DFT results

crystal & space group & case & theory & remark & result \\
\hline
polar orthorhombic HfO2 & #29 & Zr_Hf–C_O, charge -1, spin 1/2, on the O site with 4 Hf at a mean 2.18 Å, about C1 symmetry, nucleus: Zr with 6 O at 2.05 to 2.29 Å and 1 C at 2.19 Å, part of the defect, 2.19 Å from the atom with the most spin & HSE & this charge is never the stable one; the electron may be partly the host's own & f-electron spin density integrated over the atomic PAW sphere 0.001 electrons \\
α-cristobalite SiO2(101) with 4.9 single silanols per nm² & - & band of the torsion of OH bonded to Si (mixed with the bend of OH bonded to Hf and Zr; one mode per cell) at the reacting site after the step Zr-O-H* + HfCl4 → Zr-O-HfCl3* + HCl (earlier: ZrCl4 binds at O-H and loses Cl as HCl, then H2O replaces the grafted group's Cl with OH, releasing HCl (three times)), 1.6 nm² cell & r²SCAN+rVV10 & such values missed their lab check in r2SCAN+rVV10; the product may have lower forms; less sure, as it couples to atoms that were held & harmonic frequency 504 cm^-1 \\